DFT results

HSE06-D3(BJ)//r²SCAN+rVV10 predicts that the ligand transfer F* + TiCl4 → Cl* + TiFCl3, which hands Cl to a top Ga atom (originally bonded to 3 F and 2 O; already with 2 Cl in place of as many F) on fluorine-passivated β-Ga2O3(010) with 11.6 fluorine atoms per nm² (surface area of 1.37 nm² per cell) (remark: not checked against measurements; the surface is metastable, as it has a lower form) has an energy of the most strongly bound state found relative to the separated reactants of -1.89 eV.
HSE06 gives Au on Zn's site in MgZnO2 in Pmc21 (an ordered alloy) a maximum stable charge state, q_max of 2 e and a lowest stable net charge of -1 e.
RPBE predicts that Cl at a vacancy of Cu near Cu on Al's site in trigonal Al3Cu2 in P-3m1, #164 (in place of one Al atom on the 2d site) (remark: not checked against measurements) has a formation energy relative to that of off-center Cl on Al's site, at the 2d Al site of -0.16 eV.
dielectric-dependent range-separated hybrid r²SCAN predicts that Al_ads on the S surface of free-standing monolayer 2H-MoSSe (Janus) (remark: depends on the cell's size; a charge is only barely stable; such values missed their lab check) has a transition level ε(1-/0) measured from the VBM of 2.53 eV, a transition level ε(1-/0) measured down from the CBM of 0.06 eV and a (0/-1) charge transition level relative to the vacuum level of -3.80 eV.
ωB97X-D3(BJ) gives the entrance-channel complex of the protolysis GaF3(g) + HN(CH3)2(g) → Ga(N(CH3)2)F2(g) + HF(g) (multiplicity = 1) an entropy change from the isolated reactants at 298 K and 1 bar of -158.6 J/(mol K) and a sum of Hirshfeld charges on the atoms of the first reactant of -0.39 e.
rev-vdW-DF2//r²SCAN+rVV10 gives the ligand transfer F* + AlCl(CH3)2 → CH3* + AlFCl(CH3), which hands CH3 to a top Zr atom (originally bonded to 6 F) on β-ZrF4 (-111) surface (surface area of 1.80 nm² per cell) (remark: r2SCAN+rVV10 missed its lab check on barriers; a higher saddle may lie on the way; a lower path may exist; a more strongly bound state lies off this path; the barrier may be largely the molecule's release from another site) an overall energy barrier, desorption included (largest energy rise from any state to any later state) of 1.56 eV.
r²SCAN+rVV10 predicts that initially bare tetragonal SrTiO3(001), SrO-ended, after replacing 2.5 O per nm² by 2 Br each (1.21 nm² cell) (remark: a rebuilt layer, which a real surface needn't reach) has a change in vacuum level on surface modification, aligned to the potential in the slab interior of 3.28 eV.
DD-PBE0 on HSE06 geometries gives a Ca-on-Al substitution in wurtzite aluminium nitride in P63mc, #186 (charge 0, spin 1/2, about Cs symmetry, nucleus: Al with 4 N at 1.88 to 1.90 Å, 3.27 Å from the atom with the most spin) a ²⁷Al quadrupolar coupling constant of 1.80 MHz and a spin-up minus spin-down electron count in the atom's Voronoi cell of -0.001 electrons.
rev-vdW-DF2 gives the reaction Ru(CH3NC(CH3)NCH2)(Me-amd)* → Ru(Me-amd)* + CH3NC(CH3)NCH2* on Al/Ru-terminated RuAl(110) (Me-amd: N,N'-dimethylacetamidinate) (remark: the barrier may be too low, as DFT didn't follow the whole path; the barrier may be far too high, as the path may not begin at the reactant's lowest pose) a r(Ru···N) of the scissile bond in the transition structure of 3.08 Å, a transition-state imaginary-mode wavenumber with immobile slab atoms, sign dropped of 50 cm^-1, a transition-state net Bader charge of the adsorbate of -1.61 e and a ZPE correction to Ea,fwd of -0.05 eV.
r²SCAN+rVV10 predicts that the etch step (*As)2(*Br)2InBr → the surface without it + InBr3(g) (InBr3 leaving; once the site has reacted with 3 Br2) on bare (110) facet of In0.5Ga0.5As (surface area of 1.46 nm² per cell) (remark: the alloy is an ordered stand-in) has a ZPE(separated products) − ZPE(reactants) of -0.03 eV.
PBEsol gives Ca-doped GaN in the planar-constrained layered hexagonal phase (18.8% cation substitution, compensating vacancies at 6.25% of N sites) (zero pressure, one Ga39Ca9N45 SQS) (remark: not checked against measurements) a total energy relative to the wurtzite structure of 275.2 meV per formula unit.
harmonic transition-state theory on RPBE//rev-vdW-DF2 predicts that (CH3)3CNH2* → CH3C(CH2)(CH3)NH2* + H* on Ir(111) precovered with 7.8 NH/nm² (in-plane cell area 1.03 nm²) (remark: the layer has a lower arrangement that the search missed; the barrier may be too high, as the path starts above the reactants' lowest state; the layer rearranges into a higher form than its reference, and a lower one may exist; may be too fast, as any rise to the separated fragments isn't counted) has a 200 °C forward rate constant, log10(k/s⁻¹) of -11.2, a 300 °C forward rate constant, log10(k/s⁻¹) of -7.2, a 400 °C forward rate constant, log10(k/s⁻¹) of -4.3 and a log10(sr) at 300 °C, with sr the reactive sticking coefficient without blocking by the layer of -24.8.
r2SCAN predicts that an O atom (bonded to 3 Ga; 3.90 Å from the defect) at an O vacancy (charge +2; the missing O was bonded to 2 Ga and 1 Zn; nearest metals Zn at 2.6 Å, Zn at 3.0 Å, Ga at 3.1 Å, Ga at 3.2 Å and Ga at 3.6 Å) in amorphous Ga-Zn-O with Ga:Zn = 2:1 (remark: not checked against measurements; a learned potential made the glass; without the cell's charged background, about 0.2 eV higher per unit of positive charge; with the core hole its sign may differ) has an O 1s BE shift (initial state only) vs. mean O BE of the defect-free film of 0.15 eV and a change in the atom's initial-state O 1s binding energy on introducing the defect of 0.18 eV.
PBEsol gives the band of the bend of NH bonded to Ga and Si (the higher in wavenumber of 2 such; one mode per cell) at the reacting site after the step N-H* + SiMe3(NMe2) → N-SiMe3* + HNMe2 on GaN(10-10), with one NH2 on each top Ga and one H on each top N (1.0 nm² cell) (remark: not checked against measurements; another conformer than in r2SCAN+rVV10; the product may have lower forms) an IR intensity per cell with the field normal to the surface of 26 km/mol.
r²SCAN+rVV10 gives the band of the scissor of NH2 bonded to Hf (one mode per cell) at the reacting site after the step O-HfBr3* + NH3 → O-HfBr2(NH2)* + HBr (earlier: HfBr4 binds at O-H and loses Br as HBr) on OH-terminated α-cristobalite SiO2(101) with 4.9 single Si-OH groups per nm² (in-plane cell area of 1.6 nm²) (remark: not checked against measurements; the product may have lower forms) an IR intensity per cell with the field normal to the surface of 7.0 km/mol.
LAK on r²SCAN geometries predicts that an O atom (bonded to 1 In, 1 Ga and 1 Zn; 1.57 Å from the defect) at interstitial H (charge +1; as a hydroxyl; nearest metals Ga at 2.5 Å, Zn at 2.6 Å, Ga at 2.7 Å, In at 2.7 Å and In at 2.8 Å) in a-In–Ga–Zn–O with cation ratio In:Ga:Zn = 1:1:2 (remark: such values missed their lab check; a learned potential made the glass; includes a lasting rearrangement of the glass; the sign means little, as η is near 1) has an electric quadrupole coupling constant C_Q of the O-17 nucleus of 2.83 MHz.